Simulation summary

r2SCAN+rVV10 run on Sb7Te (10-14) surface [R3m, rhombohedral] finished: surface energy per unit area = 0.4 J/m2
r2SCAN run on RbNa11Rh6F36 (0001) surface [P3, trigonal], another cut (remark: may be polar) finished: surface energy per unit area = 0.2 J/m2